compound	symmetry	case	method	remark	result
SnO2 (P42/mnm) with Mo on 6.25% of the Sn sites (1.7×10²¹ cm⁻³)	-	periodic array of neutral dopants, at the undoped r2SCAN lattice, no spin-orbit coupling	LAK on r²SCAN geometries	not checked against measurements	mean energy of the majority-spin Mo d level in the conduction band (above the valence band edge) 2.96 eV; bottom of the majority-spin Mo d level in the conduction band (above the valence band edge) 2.94 eV; top of the majority-spin Mo d level in the conduction band (above the valence band edge) 2.99 eV; filling of the majority-spin Mo d level in the conduction band 0.0 %; share on Mo of the majority-spin Mo d level in the conduction band 78 %
one Ir atom on free-standing pristine monolayer 1T-HfSe2	-	-	r²SCAN+rVV10	this method missed its lab check	binding energy at the global-minimum site with respect to the free atom, positive if bound 4.88 eV; energy at the top of the pass-through barrier, relative to the atom far from the sheet -3.79 eV; energy at the most stable site relative to bulk Ir 2.70 eV; relative energy of the pass-through transition state (zero: Ir atom in its bulk) 3.80 eV
Hf0.5Zr0.5O2 in the tetragonal P42/nmc structure with Sm replacing 18.8% of the cations, charge-balanced by vacancies on 4.69% of the O sites	-	fully relaxed, single Hf13Zr13Sm6O61 SQS	HSE06	not checked against measurements; the tetragonal cell is distorted, and is tetragonal only on average; nearer to cubic than to tetragonal	shortest axis of the pseudocubic unit cell 5.157 Å; intermediate pseudocubic lattice parameter 5.167 Å; length of the longest pseudocubic cell edge 5.180 Å
clean (100) surface of TiN	-	reaction Ru(tmm)(CO)3 → Ru(tmm)(CO)2* + CO* (Ru(tmm)(CO)3 = tricarbonyl(trimethylenemethane)ruthenium) at a full inhibitor layer of 1-hexyne (bound by BuCCH → C6H9* + ½ H2; 5.6 per nm²), 1.78 nm² slab cell, gas phase at 10 Pa	transition-state theory on r²SCAN+rVV10	not checked against measurements; a higher saddle may lie on the way; a spectator ligand has slipped on or left its metal; an unconfirmed saddle; its electronic state is in doubt; the inhibitors move aside, over an unknown barrier; the product can fall back, so it assumes a further step that takes 1 s; with estimated vibrations	log10(net TOF / s⁻¹) at 150 °C, without competing reactions -28.2; log10(net TOF / s⁻¹) at 250 °C, without competing reactions -24.8; log10(net TOF / s⁻¹) at 350 °C, without competing reactions -23.0
NiAs-type NiBi	P63/mmc	(0001) top surface, current along [11-20], single crystal with fully diffuse surfaces	r²SCAN + a Boltzmann size-effect model	not checked against measurements; its bulk resistivity comes from a calculation that missed its lab check	resistivity of a 5 nm wide square wire at 295 K 27.7 μΩ-cm; resistivity of a 10 nm wide square wire at 295 K 18.4 μΩ-cm; resistivity of a 20 nm wide square wire at 295 K 13.7 μΩ-cm
H-containing amorphous SiBCN (8 at.% H, simulated as Si28B24N54C8H10)	-	reaction Si-N + HF → Si-F + H-N of one molecule with one Si-N bond, one representative bond, d(Si–N) = 1.78 Å, forming ∠Si–N–Si = 111° and 122°, attacked Si bound to 4 N, leaving N to 3 Si	transition-state theory on r²SCAN+rVV10	not checked against measurements; the glass is a bond-switching model; this glass's gap and easiest reactions may be those of defects; no tunnelling or back reaction	lg k at 400 °C (rate constant k in s⁻¹, reactant molecule already beside the bond) 2.7; log10(r/s⁻¹) for the per-bond rate r at 400 °C and an equilibrium gas pressure of 1 bar -1.0; lg k at 900 °C (rate constant k in s⁻¹, reactant molecule already beside the bond) 7.0; log10(r/s⁻¹) for the per-bond rate r at 900 °C and an equilibrium gas pressure of 1 bar 1.7
gaseous Sb(CF3)	-	name: (trifluoromethyl)antimony	binary-encounter-Bethe (BEB) theory on Hartree-Fock orbitals with an ωB97M-V threshold	not checked against measurements	k_iz (Maxwellian, T_e = 2 eV) 4e-16 m³/s; k_iz (Maxwellian, T_e = 3 eV) 2.5e-15 m³/s; k_iz (Maxwellian, T_e = 5 eV) 1.3e-14 m³/s; k_iz (Maxwellian, T_e = 10 eV) 5.8e-14 m³/s
triclinic BiPd2O4	P-1	r²SCAN geometry, a < b < c setting	LAK + Boltzmann transport with a constant relaxation time	the same calculation in r2SCAN missed its lab check on Hall coefficients for a constant mean free path; it has a gap, or nearly one, in some functional, so may be no metal; a component's sign depends on the scattering that is assumed; so anisotropic that a polycrystal's value can lie far from the mean	orientation-averaged normal Hall coefficient at 295 K (low field, negative for n-type conduction) -42.1 ×10⁻¹⁰ m³/C
the aqueous reaction HF + SiH(SiH3)3 → SiF(SiH3)3 + H2	-	undissociated molecules at 1 mol/L in pure water, no explicit solvent	LC-ωPBE-D3(BJ)/SMD//B3LYP-D4	checked against only a few measurements; the continuum hydrates HF too weakly	free-energy change ΔG from reactants to products at 25 °C -60.0 kJ/mol
C1 (CaF2-type) CoSi2 with Si substituted on Co sites at the Σ11 (113)[1-10] symmetric tilt grain boundary	-	a single antisite in a boundary cell of area 0.94 nm²	RPBE	not checked against measurements; the fracture surfaces are metastable	embrittling potency per antisite atom in the Rice-Wang model, in the sign convention negative = embrittler and positive = cohesion enhancer, for the most stable site on either fracture surface -1.58 eV
zinc-blende Si0.5Ge0.5	-	interstitial tantalum diffusion, an ordered alloy, path: the lowest for long-range travel, charge +1	r2SCAN	not checked against measurements	migration energy E_m at ΔV/V_0 = -1.5% (hydrostatic) 2.122 eV; migration energy E_m at ΔV/V_0 = +1.5% (hydrostatic) 1.893 eV; minimum hopping barrier among orientations at ε_biaxial = -2% in the (001) plane 2.144 eV; minimum hopping barrier among orientations at ε_biaxial = +2% in the (001) plane 1.785 eV; minimum hopping barrier among orientations at ε = -1% under uniaxial stress σ ∥ [110] 2.025 eV; minimum hopping barrier among orientations at ε = +1% under uniaxial stress σ ∥ [110] 1.916 eV
the reaction SiI2CH3* → SiICH3* + I* on Si-terminated C54-TiSi2(111)	-	-	r²SCAN+rVV10//rev-vdW-DF2	the same calculation in rev-vdW-DF2 missed its lab check	activation energy from the adsorbed reactant 0.09 eV